DFT results

Compound; Space group; System; Method; Remark; Result; measured
triclinic C6H4ClNO2; No. 1; at a pressure of 1 GPa; HSE06+D3(BJ); -; computed smallest direct gap 4.545 eV; -
trigonal AlSc2N3; No. 164; (0001) in-plane biaxial strain of -0.5%; HSEsol; -; "computed smallest direct gap 2.958 eV; energy relative to the unstrained cell 1.010 meV/atom; mean in-plane stress, positive in tension -2.989 GPa"; -
tellurobismuthite (bismuth telluride); -; +3% [11-20] uniaxial strain, lateral dimensions fixed; HSE06+D3(BJ); -; "computed smallest direct gap 0.521 eV; energy relative to the unstrained cell 7.400 meV/atom; uniaxial stress, positive in tension 2.351 GPa"; unstrained Bi2Te3 (R-3m): smallest direct gap 0.18 eV
triclinic IBrCl2; No. 2; at a pressure of 8 GPa; HSE06+D3; -; computed smallest direct gap 2.308 eV; -
AgCd2InS4; I-42m; -4.5% biaxial strain in the (001) plane, other dimensions held; HSE06; -; "computed smallest direct gap 1.954 eV; energy relative to the unstrained cell 43.33 meV/atom; mean in-plane stress, positive in tension -6.783 GPa"; -
LaSc2In2N5; Imm2; -; HISS+SOC; -; computed smallest direct gap 2.329 eV; -
tetragonal HgCd4SeTe4; No. 82; uniaxially strained by -2.4% along [110]; HSE06; -; "computed smallest direct gap 1.077 eV; energy relative to the unstrained cell 2.101 meV/atom; uniaxial stress, positive in tension -0.804 GPa"; -
orthorhombic AlIn2BAs4; No. 38; at a pressure of 4 GPa; B1WC; -; computed smallest direct gap 0.540 eV; -
trigonal Al5InAs3P3; No. 156; (0001) in-plane biaxial strain of -1%; DD-r2SCANH; -; computed smallest direct gap 2.360 eV; -
chalcopyrite ZnSnP2; I-42d; -; GAM; -; computed smallest direct gap 1.253 eV; band gap 1.45 eV (chalcopyrite)
monoclinic InSbS3; No. 12; (100) in-plane biaxial strain of -1%; rVV10; -; computed smallest direct gap 1.183 eV; -
tetragonal HgMgSi2P4; No. 82; -; r2SCANh; -; computed smallest direct gap 2.300 eV; -
orthorhombic TiHf2GeO8; No. 65; lattice fixed to that of Hf2SnGeO8; r2SCAN+rVV10; -; computed smallest direct gap 1.958 eV; -
monoclinic Ti2Sc2O7; No. 12; lattice fixed to that of Sc2Si2O7; optB86b-vdW; -; computed smallest direct gap 3.727 eV; -
monoclinic I2Br; No. 5; +3% [010] uniaxial strain, lateral dimensions fixed; r2SCAN+rVV10; -; computed smallest direct gap 1.728 eV; -
Ti3Si4C7; R3m; +2% biaxial strain in the (10-10) plane; optB86b-vdW; -; computed smallest direct gap 1.137 eV; -
zinc selenide (ZnSe); -; uniaxially strained by +1.5% along [001]; evGW0@PBEsol; -; computed smallest direct gap 2.475 eV; unstrained ZnSe (F-43m): band gap 2.69 eV
monoclinic Ge2STe3; No. 8; +1.6% biaxial strain parallel to (001), zero out-of-plane strain; HSE06+D3(BJ); doubtful: a control may not isolate what it is meant to, or may not be quite as described; "computed smallest direct gap 0.793 eV; energy relative to the unstrained cell 3.234 meV/atom; mean in-plane stress, positive in tension 0.957 GPa"; -
monoclinic ThAg2Na2S4; No. 12; -; HSE06; -; computed smallest direct gap 2.573 eV; -
orthorhombic SnSiGe2; No. 25; -; HSE06; doubtful: the gap is so narrow that the bands may be crossed or inverted; computed smallest direct gap 0.458 eV; -
tetragonal LaBaS2F; No. 129; (100) in-plane biaxial strain of +1%; HSE06; -; "computed smallest direct gap 1.309 eV; energy relative to the unstrained cell 1.627 meV/atom; mean in-plane stress, positive in tension 0.991 GPa"; -
tetragonal Ga3Os; No. 136; at a pressure of 6 GPa; PBEsol; -; computed smallest direct gap 0.860 eV; -
orthorhombic Al2PSb; No. 26; at a pressure of 2 GPa; WC; -; computed smallest direct gap 0.782 eV; -
monoclinic lead sulfide (PbS); No. 11; at a pressure of 6 GPa; HSE06; -; computed smallest direct gap 1.122 eV; PbS (rocksalt, Fm-3m) at ambient pressure: smallest direct gap 0.41 eV (300 K, direct)
triclinic AlInHg2I4; No. 1; -; LDA; -; computed smallest direct gap 1.484 eV; -
KRb3Pt2H4; P-4m2; -2.4% uniaxial strain along [100], other dimensions held; ωB97X; -; computed smallest direct gap 6.885 eV; -
orthorhombic Ca2PF; No. 59; (001) in-plane biaxial strain of +1%; HSE06; -; "computed smallest direct gap 1.979 eV; energy relative to the unstrained cell 1.508 meV/atom; mean in-plane stress, positive in tension 1.107 GPa"; -
tetragonal Lu2Ba3O6; No. 139; lattice fixed to that of Ba3In2O6; PBEsol; -; computed smallest direct gap 2.500 eV; -
Ba3Ga2O6; I4/mmm; -; GW (G0W0 from r2SCAN); -; computed smallest direct gap 2.975 eV; -
cubic CoCaLiH6; No. 216; (110) in-plane biaxial strain of +1%; HSE06; -; computed smallest direct gap 4.502 eV; -
rhombohedral WIn6O12; No. 148; -; HSEsol; -; computed smallest direct gap 3.832 eV; -
tetragonal Al2ScN3; No. 119; at a pressure of 5 GPa; rSCAN; -; computed smallest direct gap 2.902 eV; -